With DFT (PBEsol), we obtain for Co substituting for Ni (site 2 of 3) in PdNi6 in I4/mmm (1 in 30) an a-axis length of 2.527 Å, a c of 24.24 Å, a ⟨dNN⟩ (dopant site, 12-fold coordination) of 2.460 Å and a change in cell volume per atom of 0.018 %.

Calculations on the (110) surface of VW3Cr4 in P4/mmm (8.4 Å film) with r2SCAN+rVV10 yield a specific surface energy of 3.81 J m⁻².

With rev-vdW-DF2, we obtain for CdSnAsP in I2_12_12_1 a cell volume per atom of 27.3 Å³/atom.

Calculations on La3Ni in Pnma with AM05 yield a density of states within about 0.4 eV of the Fermi energy of 1.251 states/eV per atom.

With r2SCAN meta-GGA, we obtain for ZrFeCoGa in F-43m a density of states within about 0.4 eV of the Fermi energy of 0.265 states/eV per atom.

With BEEF-vdW, we obtain for Au substituting for Zn in BaZnGe3 in I4mm (1 in 5) (remark: doubtful: it includes the strain energy of another functional's geometry) a ΔE_sub of -0.47 eV.

With DFT-LDA, we obtain for a neutral Sc vacancy (V(Sc)) in Sc2ZrO in Cmmm (36-atom cell, μi = μi(pure element)) (remark: doubtful: it includes the strain energy of another functional's geometry) a formation energy of 2.72 eV.

With HSE06 hybrid DFT, we obtain for magnesium ditelluride(010) in Pnnm (7.0 Å thick layer) a specific surface energy of 0.25 J m⁻².

Calculations on Sr2CaCu3O6 in C2/m with SevenNet-0 (machine-learned potential) yield an isotropic aggregate VS of 3.325 km s⁻¹ and a Debye characteristic temperature from elastic data of 467.9 K.

Calculations on PdAu2Sn4(010) in C2/m (6.3 Å thick layer) with HSE12s yield a computed bandgap energy of 0.00 eV.

Calculations on SrMoF6 in R-3 with r2SCAN meta-GGA yield a maximum site-projected spin moment of 1.296 Bohr magnetons.

With optB88-vdW, we obtain for neutral Mg on the Hf site (Mg(Hf)) in Mg3Hf2TiN6 in C2/m (36-atom cell, μi = μi(pure element)) (remark: doubtful: it includes the strain energy of another functional's geometry) a formation energy of 4.99 eV.

Calculations on Y2PTe in R-3m with r2SCAN+SOC yield a density of states within about 0.2 eV of the Fermi energy of 0.369 states/eV per atom and a mean Fermi speed of 5.945 10⁵ m/s.

Calculations on an isolated sheet of MnNiSTe in R3m (layer number N = 1) with r2SCAN meta-GGA (remark: doubtful) yield a net magnetization of 0.86 Bohr magnetons per atom.

With optB86b-vdW, we obtain for a Ge atom occupying a C lattice site (Ge(C)) in discandium carbide in P-3m1 (x_Ge = 11.1%) a density of states within about 0.4 eV of the Fermi energy of 0.876 states/eV per atom.

Calculations on Zn8SeTe7 in Pmm2 with DFT-LDA (remark: doubtful: it includes the strain energy of another functional's geometry) yield a formation enthalpy of -0.28 eV atom⁻¹.